DFT results

r2SCAN run on Rb2UTe3O12 (space group R-3m, No. 166) finished: theoretical band gap with SOC = 0.00 eV
r²SCAN+rVV10 run on FeZrTe2 (space group Pmna, No. 53) finished: average Bader volume of Fe = 13.9 Å³, average Bader volume of Zr = 15.3 Å³, average Bader volume of Te = 36.7 Å³
r²SCAN+rVV10 run on Ag2PtCl6 (space group R-3, No. 148) finished: ΔE(VB1–VB2) = 0.00 eV
r2SCAN run on Sr3Ni2Zn4 (space group C2/m, No. 12) finished: mean atomic volume = 22.9 Å³/atom
r2SCAN run on HfAgZn11 (space group C2/m, No. 12) finished: reflection dip wavelength λ_dip = 720 nm, R_min at the reflectivity dip = 58 %
HSE06 run on NH4LaCl4 (space group I41/a, No. 88) finished: theoretical E_gap = 5.67 eV
r2SCAN run on SrRh3Al2 (space group P6/mmm, No. 191) finished: interband imaginary permittivity ε″ at 0.5 eV = 36, interband imaginary permittivity ε″ at 0.75 eV = 40, interband imaginary permittivity ε″ at 1 eV = 50, interband imaginary permittivity ε″ at 1.25 eV = 29, interband imaginary permittivity ε″ at 1.5 eV = 20, interband imaginary permittivity ε″ at 2 eV = 10
r²SCAN+rVV10 shifted to the HSE06 gap run on C9H7IN2O (space group P-1, No. 2) finished: direct optical absorption onset E_onset at 1 μm⁻¹ = 3.81 eV, theoretical onset–gap separation (E_onset − E_gap) = 0.08 eV, direct optical absorption onset E_onset at 10 μm⁻¹ = 3.84 eV, optical absorption coefficient for vertical transitions at a wavelength of 589 nm = 0.00 per μm, ideal solar conversion efficiency of a 0.5 micron thick PV cell without phonon-assisted absorption = 0.2 %
r²SCAN+U run on BiCrTaO6 (space group Cmm2) finished: electron effective mass m_n* (density of states) = 0.65 m₀, effective conduction band density of states (300 K) = 1.3e+19 per cm³, energy difference from the first conduction band to the next with the same spin = 2.17 eV, energy distance to the bottom of the conduction band of opposite spin = 0.03 eV, hole effective mass = 1.4 m₀, valence band DOS mass = 2.2 m₀
r²SCAN+rVV10 run on Nb2NiSe2S4 (space group C2/m, No. 12) finished: optical absorption per unit volume of a small spherical particle in water between 400 and 700 nm = 10 μm²/μm³, optical absorption per unit volume of a small spherical particle in water between 700 and 1350 nm = 5.2 μm²/μm³
r2SCAN run on TiNi6Zn (space group P4/mmm, No. 123) finished: d ln M/d ln V = 1.52, K = 202 GPa
r²SCAN+U run on NaV2O4 (space group C2/c, No. 15) finished: C44 = 111 GPa, C55 = 31.3 GPa, C66 = 12.9 GPa, C15 = -9.2 GPa, C25 = -15.8 GPa, C35 = -62.7 GPa
r2SCAN run on CaBi2S2F4 (space group I4/mmm, No. 139) finished: average electron effective mass = 0.58 m₀
r2SCAN run on SrRh4P2 (space group P42/mnm) finished: E_f = -0.80 eV/atom
r²SCAN+rVV10 run on vacancy-ordered double perovskite Cs2TiBr6 finished: EFG V_zz (Cs) = 0.00 ×10²¹ V/m², EFG V_zz (Ti) = 0.00 ×10²¹ V/m², EFG V_zz (Br) = 18.3 ×10²¹ V/m², η of the EFG at Br = 0.00, Br quadrupolar coupling magnitude = 136 MHz, highest-frequency Br NQR line = 68.2 MHz
r2SCAN run on Ag3Sc3TiS8 (space group R-3m) finished: Ag 4d orbital occupancy per atom = 9.9, Ag 4d-band center vs. VBM (occupied states) = -2.91 eV, Sc 3d orbital occupancy per atom = 1.6, Ti 3d orbital occupancy per atom = 2.5, S 3p orbital occupancy per atom = 4.8, S 3p-band center vs. VBM (occupied states) = -2.80 eV